Within PBEsol on r2SCAN+rVV10 geometries, a free-standing (11-20) film of 6 cation layers cut from α (corundum, R-3c) Ga2O3 (indexed on a 5.0 × 5.0 × 13.4 Å cell, with 4 H2O taken up on each face per 39 Å² cell) (remark: not checked against measurements; some molecules are loosely bound and turn easily; sensitive to the arrangement of H) is found to have a magnitude of the vacuum-level offset between the two faces of 0.03 eV. the surface reaction HCOOH(ads) → COOH(ads) + H(ads) on Ru(0001) precovered with 1.3 ethylcyclopentadienyl groups per nm² (1.59 nm² cell) was studied in r2SCAN+rVV10//rev-vdW-DF2 (remark: the same calculation in rev-vdW-DF2 missed its lab check on clean surfaces' barriers; any barrier to entering the layer is left out; the top lies below the separated reactants or products), where its Ea,app (from the gas-phase reactant) equals -0.94 eV. a bulk Hf0.5Zr0.5O2 crystal with the polar Pca2_1 structure (ordered alloy, at -1% biaxial strain in its (001) plane) was studied in RPBE on r2SCAN+rVV10 geometries (remark: not checked against measurements), where its computed bandgap equals 4.15 eV. Within r2SCAN-D4//ωB97X-D3(BJ), the gas-phase ion-pair formation e⁻ + AlH2(SH) → AlH2⁺ + SH⁻ + e⁻ (remark: not checked against measurements) is found to have a thermochemical reaction threshold ΔE(0 K) of 9.07 eV. breakdown of CHCHO already adsorbed on nickel (111) into HCO* and CH* was studied in harmonic transition-state theory on optB88-vdW//rev-vdW-DF2 (remark: the same calculation in rev-vdW-DF2 missed its lab check on barriers), where its log10(kf/s⁻¹) at 200 °C equals 4.3, its log10(kf/s⁻¹) at 300 °C equals 5.8, its log10(kf/s⁻¹) at 400 °C equals 6.8 and its lg(k_rev/s⁻¹) at 300 °C, site-normalised, unit coverages equals 6.3. Within r2SCAN+rVV10, tetragonal (P42/nmc) HfO2:Mg with Mg at a cation-site fraction of 3.12% and compensating V_O at an O-site fraction of 1.56% (clamped to the polar phase's (111) plane at -3% biaxial strain, in its own lowest orientation, one quasi-random Hf31MgO63 cell) (remark: this method missed its lab check; the tetragonal cell is distorted, and is tetragonal only on average) is found to have an energy referenced to the polar Pca21 film of -12.3 meV per formula unit. SiBr2Cl2 adsorbed on the Si-terminated (112) surface of tetragonal WSi2 was studied in rev-vdW-DF2, where its longest intra-adsorbate Cl-Si bond length equals 2.05 angstrom and its d_Si–Br of the adsorbed species equals 2.21 angstrom. Within r2SCAN meta-GGA, a Re-for-Ga substitution in monoclinic InGaZnO4 (indium gallium zinc oxide) (space group P2/m, No. 10) (with its cations ordered, in its lowest form at each charge) (remark: not checked against measurements) is found to have a V_rel (q = +2, EF = VBM) of 11.4 Å³ and a relaxation volume ΔV_rel of the +2 charge state, Fermi energy at the conduction band edge of 17.8 Å³. polar orthorhombic Hf0.5Zr0.5O2 (space group 29) with cation-site Ga at 6.25% and compensating O vacancies on 1.56% of the O sublattice (stress-free, one quasi-random Hf15Zr15Ga2O63 cell, uniform polarization reversal with oxygen crossing the cation planes, through Pbcm) was studied in DFT-LDA (remark: not checked against measurements), where its transition-state energy for polarization switching, relative to the initial polar state equals 136.1 meV per formula unit, its E_reversed − E_initial (dopants fixed in place) equals 7.2 meV per formula unit and its spontaneous polarization Ps (half the switched charge along c) equals 70.5 μC/cm². Within PBE0-D3(BJ), the gas-phase reaction Ti(C5Me5)(OMe)3 + NH3 → Ti(NH2)(OMe)3 + C5Me5H is found to have a magnitude of the imaginary frequency at the transition state of 962 cm^-1, a RTS(N-H) for bond breaking of 1.240 angstrom, a RTS(Ti-C) for bond breaking of 4.020 angstrom, a length of the incipient C-H bond at the first-order saddle point of 1.509 angstrom and a length of the incipient Ti-N bond at the first-order saddle point of 1.996 angstrom. Within LAK + Boltzmann transport with a constant mean free path, hexagonal Zr3O (space group P6322, No. 182) (r2SCAN structure) (remark: not checked against measurements) is found to have a transverse orbital magnetoresistance ratio averaged over three axes for field times mean free path of 100 T nm of 0.97 %, a transverse orbital magnetoresistance ratio averaged over three axes for field times mean free path of 1000 T nm of 24 %, an orbital contribution to the longitudinal magnetoresistance at Bλ = 100 T nm, averaged over x, y and z of 0.50 % and an orbital contribution to the longitudinal magnetoresistance at Bλ = 1000 T nm, averaged over x, y and z of 9.9 %. the gas-phase dissociation SnMe3(NH2)⁺ → SnMe3 + NH2⁺ was studied in ωB97M-V//ωB97X-D3(BJ) (remark: not checked against measurements), where its energy of dissociation at 0 K equals 6.24 eV. gaseous AlH2(OEt) (name: ethoxodihydridoaluminium) was studied in r2SCAN-D4//ωB97X-D3(BJ) (remark: not checked against measurements), where its ionisation energy (vertical) equals 9.86 eV, its IE_ad equals 9.26 eV, its adiabatic EA equals 0.32 eV and its VDE of the anion equals 1.05 eV. The recoil ejection of Pd from the surface of clean Pd(110) surface (kick along the outward normal to the Pd atom, which has 7 Pd-Pd bonds to the surface and is outermost, 0.86 nm² cell at 0 K, one trajectory after a recoil of 5.061 eV) was studied in r2SCAN molecular dynamics, where its restoring force on the palladium atom at t = 196.98 fs equals 0.43 eV/Å and its restoring force on the palladium atom at t = 250.98 fs equals 0.21 eV/Å. β-Si3N4(0001) with 6.0 F and 6.0 NH per nm² and adsorbed XeF2 (coverage 0.67 per nm², intact) was studied in rev-vdW-DF2//r2SCAN+rVV10 (remark: not checked against measurements; at best metastable, as a reacted form is lower in r2SCAN+rVV10), where its E_ads (negative for stable adsorption) equals -0.37 eV. Au on Si's site next to interstitial H in diamond cubic Si (space group Fd-3m) (net spin 1 μB at charge -1 and 0 μB at charge -2) was studied in HSE06 hybrid DFT, where its (-/2-) CTL above the VBM equals 1.01 eV and its (-/2-) CTL below the CBM equals 0.13 eV.